Calculated properties

We ran LAK on r2SCAN geometries on a Zn atom (bonded to 4 O; 3.11 Å from the defect) at two interstitial H from a split H2 (charge 0; as one H on metal and a hydroxyl; the metals nearest to either H are Zn at 1.7 Å, Zn at 1.7 Å, Zn at 2.3 Å, Zn at 2.4 Å and Zn at 2.6 Å) in a-InZnO (In:Zn = 1:5) (remark: such values missed their lab check; a learned potential made the glass) and found that its ⁶⁷Zn NMR quadrupolar coupling parameter C_Q is 21.6 MHz.

When an extra Nb atom in amorphous NbN (relaxed from the largest voids, mean over sites) is calculated with PBEsol on r2SCAN geometries (remark: not checked against measurements; a learned potential made the glass; an estimate, as the glass settled further at some sites; the glass settled further at some sites), the dissolution energy relative to bulk Nb is -0.53 eV.

When an O atom (bonded to 4 In; 2.97 Å from the defect) at interstitial H (charge -1; as a hydroxyl; nearest metals In at 2.3 Å, In at 2.7 Å, In at 2.7 Å, In at 2.8 Å and In at 3.1 Å) in amorphous In2O3 is calculated with r2SCAN meta-GGA (remark: such values missed their lab check; a learned potential made the glass; it may ionize in a larger cell; metals trap two of the electrons, and in HSE06 such forms are almost never as stable as charge +1; includes a lasting rearrangement of the glass), the nuclear quadrupole coupling constant C_Q of ¹⁷O is -1.42 MHz and the quadrupolar asymmetry parameter η_Q is 0.48.

When S diffusion along the coherent interface of Ir(111) with Ru(0001) (matched at 1:1 surface cells, rotated by 0°, Ru strained by 0.5% and 0.5%) is calculated with RPBE (remark: the same calculation in r2SCAN missed its lab check; an idealized interface), the segregation energy relative to the most stable site in bulk Ir (negative = favourable) is -0.24 eV.

When an O atom (bonded to 2 Ga and 1 Zn; 3.39 Å from the defect) at an O vacancy holding two H (charge +2; as one H on metal and a hydroxyl; the missing O was bonded to 1 Ga and 2 Zn; nearest metals Ga at 1.9 Å, Zn at 2.0 Å, Zn at 2.5 Å, Ga at 3.3 Å and Zn at 3.4 Å) in amorphous In-Ga-Zn-O (In:Ga:Zn = 1:1:2) is calculated with LAK on r2SCAN geometries (remark: such values missed their lab check; a learned potential made the glass), the nuclear quadrupole coupling constant C_Q of ¹⁷O is 4.46 MHz.

When Ti(OiPr)4 adsorbed on bare rutile TiO2(110) (coverage 0.65 × 10¹⁴ cm⁻², molecular state) is calculated with ωB97M-V//r2SCAN+rVV10 (remark: not checked against measurements; depends on the slab's thickness; at best metastable, as a reacted form is lower in r2SCAN+rVV10), the adsorption energy, defined as E(adsorbate/surface) − E(surface) − E(free adsorbate) is -2.83 eV.

We ran rev-vdW-DF2 on AlH3I adsorbed on Al/Cu-terminated θ-CuAl2(101) and found that its shortest interfacial Al–Cu bond, adsorbate Al to surface Cu is 2.46 Å, its shortest aluminum-aluminum bond from adsorbate to surface is 2.78 Å, its shortest interfacial H–Cu bond, adsorbate H to surface Cu is 1.67 Å, its shortest interfacial H–Al bond, adsorbate H to surface Al is 1.79 Å, its shortest interfacial I–Al bond, adsorbate I to surface Al is 2.90 Å and its r_max(Al–H), adsorbate-internal bonds is 2.01 Å.

When a C–Sb defect pair (C(Ge)–Sb(Ge)) in diamond-cubic Ge (at the measured lattice, charge +1, C3v symmetry, atom: the defect's C, with 3 Ge and 1 Sb as neighbours) is calculated with r2SCAN meta-GGA, the ω_E (stiffest axis, all other atoms clamped) is 500 1/cm, the Einstein wavenumber along the intermediate principal axis (all other atoms fixed) is 500 1/cm and the Einstein-oscillator wavenumber ν̃_E for one atom vibrating along its axis of smallest force constant in an otherwise rigid lattice is 480 1/cm.

When an As dangling bond (backed by two Ga) (charge +1; 0.8 Å into the GaAs from the interface; nearest its centre are As at 0.0 Å, Ga at 2.5 Å and As at 2.5 Å) in a stack of Al₂O₃ on arsenic-terminated (001) GaAs is calculated with PBEsol on HSE06 geometries (remark: atoms' shifts narrowly missed their lab check; one small model of the interface), the defect-induced initial-state As 3d core-level shift for one atom 0.0 Å from the defect center is 0.51 eV, the defect-induced initial-state Ga 2p core-level shift for one atom 2.5 Å from the defect center is 0.24 eV, the defect-induced initial-state As 3d core-level shift for one atom 2.5 Å from the defect center is 1.31 eV, the defect-induced initial-state Ga 2p core-level shift for one atom 2.6 Å from the defect center is 0.24 eV, the defect-induced initial-state Al 2p core-level shift for one atom 2.9 Å from the defect center is 0.17 eV and the defect-induced initial-state O 1s core-level shift for one atom 3.3 Å from the defect center is 0.23 eV.

We ran r2SCAN meta-GGA on Al on Y's site next to Ca on Y's site in cubic Y2O3 in Ia-3 (charge -1, on the Y site with 6 O at 2.25 to 2.33 Å) and found that its Bader charge on a single O atom at 1.1 Å from the defect centre is -1.58 e, its mean net Bader charge of 2 oxygen atoms located 2.7 Å from the center of the defect (algebraically lower of 2 site types there) is -1.56 e, its net Bader charge of one oxygen atom located 2.7 Å from the center of the defect, for the higher-valued of 2 kinds of site there is -1.46 e, its q_Bader(O) averaged over 2 atoms 3.0 Å from the defect center is -1.46 e, its Bader charge on a single Y atom at 3.0 Å from the defect centre is 2.19 e and its Bader charge on a single O atom at 3.3 Å from the defect centre is -1.43 e.

When an N atom (in C2H6N; bonded to 2 C, and to Al of the surface) of reacted W(NtBu)2(NMe2)2 (split into C10H24N3W (on Al and N) and C2H6N (on Al)) on bare, unpassivated (101̄0) AlN (θ = 0.59 nm⁻²) is calculated with PBEsol ΔSCF on r2SCAN+rVV10 geometries (remark: not checked against measurements; other products may be lower), the N 1s chemical shift referenced to N bonded to 2 C and W in gaseous bis(tert-butylimido)bis(dimethylamido)tungsten is -0.87 eV.

When a bilayer of GaSe-type GaInS2 (S-In-Ga-S from the bottom) on PtSe2 in AbC AccA stacking (sites lettered from the bottom, anions in capitals, strained to a common lattice) is calculated with optB86b-vdW (remark: not checked against measurements), the VB edge position relative to E_vac on the upper side is -5.347 eV and the CBM vs. vacuum (top surface) is -4.287 eV.

When a Ga atom (neighbours O at 1.85, 1.88, 1.94 and 1.95 Å; H at 1.77 Å; nearest metal Ga at 2.93 Å; 1.77 Å from the defect) at interstitial H (charge -1; as H on metal; nearest metals Ga at 1.8 Å, In at 2.1 Å, In at 2.3 Å, In at 3.0 Å and Ga at 3.3 Å) in a-InGaO (In:Ga = 1:1) is calculated with LAK on r2SCAN geometries (remark: such values missed their lab check; a learned potential made the glass; usually not the lowest form at this charge), the ⁷¹Ga quadrupole coupling constant (C_Q) is 18.4 MHz and the quadrupolar asymmetry parameter η_Q is 0.69.

We ran r2SCAN+rVV10 on the band of the Si-N stretch of NH2 bonded to Hf and Si (one mode per cell) at the reacting site before the step N-Hf(NH2)(NMe2)2* + NH3 → N-Hf(NH2)2(NMe2)* + HNMe2 (earlier: Hf(NMe2)4 binds at N-H and loses NMe2 as HNMe2, then NH3 replaces the grafted group's NMe2 with NH2, releasing HNMe2) on β-Si₃N₄(0001) (NH₂: 6.0 nm⁻², NH: 6.0 nm⁻²) (simulation cell of 1.5 nm²) and found that its average length of the bonds undergoing the stretching vibration is 1.758 Å and its bond-parallel Cartesian force constant k_∥ between the two bonded atoms is 17.0 eV/Å².

When an O atom (bonded to 2 In and 1 Ga; 1.61 Å from the defect) at interstitial H (charge +1; as a hydroxyl; nearest metals In at 2.6 Å, Zn at 2.7 Å, In at 2.7 Å, Ga at 2.7 Å and In at 3.0 Å) in amorphous In-Ga-Zn-O (In:Ga:Zn = 2:1:2) is calculated with r2SCAN meta-GGA (remark: such values missed their lab check; a learned potential made the glass), the nuclear quadrupole coupling constant C_Q of ¹⁷O is 3.62 MHz and the quadrupolar asymmetry parameter η_Q is 0.54.

When an Au-for-Al substitution (Au(Al)) in α-Al₂O₃ (spin state with total moment 1 μB for defect charge +1 and 2 μB for defect charge 0) is calculated with HISS (remark: such values missed their lab check), the E_rel (q = +1, from the q = 0 geometry) is 1.46 eV, the Huang–Rhys factor in charge state +1, starting from the geometry of charge state 0 is 23, the energy of the effective phonon mode at charge +1, 1D configuration coordinate for the +1/0 transition is 55 meV, the E_rel (q = 0, from the q = +1 geometry) is 1.62 eV, the Huang–Rhys factor in charge state 0, starting from the geometry of charge state +1 is 27 and the energy of the effective phonon mode at charge 0, 1D configuration coordinate for the +1/0 transition is 53 meV.

When the recoil ejection of Cl from the surface of H-terminated Si(110) (one H per surface Si) after addition of 2.4 HCl per nm² (single trajectory, Cl bonded to 1 surface Si atom and 1.01 Å lower than the highest atom, given 9.322 eV of kinetic energy along the outward normal, 1.25 nm² supercell, T = 0 K) is calculated with r2SCAN molecular dynamics, the m(Cl) within the atomic spheres at t = 61.87 fs is 0.00 μB, the m(Cl) within the atomic spheres at t = 74.31 fs is 0.00 μB, the m(Cl) within the atomic spheres at t = 89.17 fs is 0.39 μB, the m(Cl) within the atomic spheres at t = 106.77 fs is 0.45 μB and the m(Cl) within the atomic spheres at t = 126.57 fs is 0.49 μB.

When the aqueous cleavage of the Si-Sb bond of SiF3-SbH2 (a cluster model of antimony-doped silicon) by F⁻ (3 further explicit waters, etchant at 1 mol/L, associative path) is calculated with ωB97M-V/C-PCM//B3LYP-D4 (remark: this method missed its lab check; rough, as its top isn't a saddle), the activation free energy at 25 °C (largest rise from the reactants or any earlier minimum) is 43.0 kJ/mol and the decadic logarithm of the Eyring–Polanyi rate per bond in s⁻¹ at 25 °C with etchant at 1 mol dm⁻³ is 5.3.

We ran G₀W₀@r2SCAN + r2SCAN+rVV10 relaxation energies on O in an interstitial position (Oᵢ) in ordered Mg₀.₅Zn₀.₅Se in P4̄m2, tetragonal (ordered phase of the alloy) (remark: a lower state may be missing; the host's gap may be too narrow; not converged with the cell's size; not checked against measurements) and found that its (+1/0) defect level above the top of the valence band is 0.27 eV and its (0/−2) defect level above the top of the valence band is 2.19 eV.

We ran HSE06 hybrid DFT on Si on Hf's site next to interstitial O in HfO2 in Pca21 (charge -1, spin 1/2, about C1 symmetry, nucleus: Si with 6 O at 1.75 to 2.00 Å, part of the defect, 1.76 Å from the atom with the most spin) (remark: this charge is never the stable one; the electron may be partly the host's own; the isotropic part lacks core polarization) and found that its smallest-magnitude principal value of the ²⁹Si hyperfine tensor is 16.8 MHz, its ²⁹Si hyperfine parameter A_2 (principal values ordered by magnitude) is 19.3 MHz and its largest-magnitude principal value of the ²⁹Si hyperfine tensor is 19.6 MHz.

We ran r2SCAN meta-GGA on Be-doped 4H-SiC (P6₃mc, 3.0×10²¹ cm⁻³, 6.25% of C sites substituted) (neutral impurity under periodic boundary conditions, cubic-like (k) site surrounded by 4 Si, site-symmetry group 3m, cell held at the undoped r2SCAN lattice, without spin-orbit coupling) (remark: not checked against measurements; another form is close in energy, and other methods may prefer it) and found that its ratio of doped to undoped valence-band velocity, folding-corrected, at the level for one hole per dopant is 0.79, its spectral weight retained by the unfolded valence band at the level one hole per dopant would reach is 61 %, its atom-projected Be fraction of the valence band at E_F for a hole density equal to the dopant density is 0.5 % and its pristine-crystal projected weight of the VB on the substituted atom at the level one hole per dopant would reach is 4.4 %.

When an O atom (bonded to 2 Ga and 1 Zn at 1.78 to 1.89 Å) in amorphous In-Ga-Zn-O (In:Ga:Zn = 1:2:1) (sample 7, generated by quenching, no defect introduced) is calculated with r2SCAN with semicore states (remark: such values missed their lab check; a learned potential made the glass), the nuclear quadrupole coupling constant C_Q of ¹⁷O is 4.76 MHz.

When the etch step (*F)2GaF2 → the surface without it + GaF3(g) (GaF3 leaving; once the site has reacted with 3 F2) on unpassivated GaSb(110) surface (cell area 1.58 nm²) is calculated with RPBE//r2SCAN+rVV10 (remark: not checked against measurements; other bonds change too), the reaction energy including product desorption is 0.92 eV.

We ran RPBE ΔSCF on r2SCAN+rVV10 geometries on an F atom (bonded to W) of intact adsorbed WF6 on bare Co(0001) (coverage 1.19 per nm²) (remark: its lab check passed, but had no case like this; partly dissociated, with a bond stretched by over 18%) and found that its F 1s binding energy (referenced to the Fermi level, calibrated to one measured line) is 683.80 eV.